DFT results

Compound & Symmetry & System & Method & Remark & Result \\
\hline
COS adsorbed on Ru(0001), with a full layer of H in fcc hollows & - & coverage 0.99 per nm², intact & r2SCAN+rVV10 & partly dissociated, with a bond stretched by over 18%; at best metastable, as a reacted form is lower in r2SCAN+rVV10 & slab deformation energy 1.35 eV; ΔE_def of the adsorbate 2.61 eV; interaction energy between the distorted adsorbate and distorted surface -4.24 eV; nonlocal correlation contribution to the adsorption energy (dispersion) -0.35 eV; ΔZPE_ads 0.01 eV; largest harmonic wavenumber of the adsorbed species 1786 cm-1 \\
α-cristobalite SiO2(101) with 4.9 F per nm² & - & ligand transfer F* + SiHCl(CH3)2 → Cl* + SiHF(CH3)2, which hands Cl to a top Si atom (originally bonded to 3 O and 1 F), 1.63 nm² cell & rev-vdW-DF2//r2SCAN+rVV10 & r2SCAN+rVV10 missed its lab check on barriers & barrier height measured from the adsorbed state 1.78 eV; E_TS relative to the separated reactants 1.44 eV; reverse barrier from the adsorbed products 1.54 eV; effective activation energy E_a,eff (largest uphill climb from any state to a later one, desorption included) 1.78 eV \\
amorphous InGaZnO4 of low density (5.24 g/cm³) & - & Ga atom (bonded to 4 O at 1.82 to 1.88 Å) (the higher in coupling of 2 such), defect-free, quenched sample 7 & LAK on r2SCAN geometries & such values missed their lab check; a learned potential made the glass & ⁷¹Ga quadrupolar coupling constant C_Q 16.2 MHz \\
clean Mo(110) & - & O atom (in C5H13O2Si; bonded to C and Si, and to 2 Mo of the surface) of reacted Si(nPr)(OMe)3 (split into C5H13O2Si (on Mo) and CH3O (on Mo)), surface concentration Γ = 0.65 nm⁻² & PBEsol ΔSCF on r2SCAN+rVV10 geometries & not checked against measurements; other products may be lower & core-level O 1s binding-energy shift (relative to O bonded to C and Si in gaseous Si(nPr)(OMe)3, after adding the adsorbate-free surface's work function) -0.18 eV \\
elementary step CH3C(C)OH* + * → CH2C(C)OH* + H* on Cu(111) & - & - & r2SCAN+rVV10//rev-vdW-DF2 & not checked against measurements & reaction energy E_rxn, non-interacting separate adsorbates 1.03 eV \\
amorphous In-Ga-Zn-O (In:Ga:Zn = 3:2:1) & - & O atom (bonded to 2 In and 1 Ga at 1.81 to 2.15 Å) (the lower in coupling of 2 such), pristine structure from quench run 1 & LAK on r2SCAN geometries & such values missed their lab check; a learned potential made the glass & ¹⁷O QCC (C_Q) 3.88 MHz \\
β-Si3N4 & P63/m & O on N's site, charge -2, spin 1/2, on the N site with 3 Si at a mean 1.74 Å, about C1 symmetry, nucleus: Si with 4 N at 1.71 to 1.74 Å, 5.1 Å from the atom with the most spin & HSE06 & this charge is never the stable one; the isotropic part lacks core polarization & ²⁹Si Fermi contact term -29.3 MHz; anisotropic ²⁹Si hyperfine constant b (A∥ = a + 2b) -1.55 MHz \\
SiO2 on Si0.75Ge0.25(001) strained to Si & - & Si atom (bonded to 3 Si at 2.36 to 2.62 Å and 1 Ge at 2.41 Å; 2.2 Å from the defect's centre; 3.3 Å into the Si0.75Ge0.25 from the interface) at a Si vacancy (charge -2; 4.8 Å into the Si0.75Ge0.25 from the interface) in a stack & r2SCAN ΔSCF on HSE06 geometries & atoms' shifts narrowly missed their lab check; one small model of the interface; the alloy is an ordered stand-in; the frozen core made Si's shifts 12% too large in test molecules & Si 2p binding energy minus its average over interior sites of the Si0.75Ge0.25 without the defect -0.97 eV \\
NiAl & Pm-3m & isolated 0.72 nm thick (100) slab, 5 atomic layers thick, Al-terminated top and bottom, top side covered with 6.1 ordered Cl adatoms per nm² & PBEsol on rescaled r2SCAN geometries & - & density of states at the Fermi energy per conductor atom 0.400 states/(eV atom) \\
diamond cubic Si & - & vanadium interstitial, charge 0, spin 5/2, about Td symmetry, nucleus: V with 10 Si at 2.49 to 2.73 Å, part of the defect and with the most spin & PBEsol on HSE06 geometries & transition-metal guests' couplings missed their lab check; the ground state is unsure; the orbital term is left out, and may be large & Fermi contact contribution to the ⁵¹V hyperfine coupling -35.7 MHz; A_dip(⁵¹V) (A_∥ = A_iso + 2A_dip) 0.00 MHz \\
freestanding (100)-oriented antipolar Pbca HfO2 thin film with a thickness of 6 cation layers & - & indexed in a 10.0 × 5.2 × 5.0 Å basis, double-sided HCl adsorption, 1 per side per 26 Å² cell & r2SCAN+rVV10 & not checked against measurements & effective coordination number (ECN) in cation layer 1 from the surface, top and bottom averaged 6.0; effective coordination number (ECN) in cation layer 2 from the surface, top and bottom averaged 6.8; effective coordination number (ECN) in cation layer 3 from the surface, top and bottom averaged 6.9 \\
gas-phase reaction GaH2(OEt) → GaH2 + OEt & - & - & a collision-limit estimate on ωB97M-V//PBE0-D3(BJ) & not checked against measurements & upper bound on log10(k∞/s⁻¹) at 200 °C -23.9; upper bound on log10(k∞/s⁻¹) at 300 °C -16.5; upper bound on log10(k∞/s⁻¹) at 400 °C -11.3 \\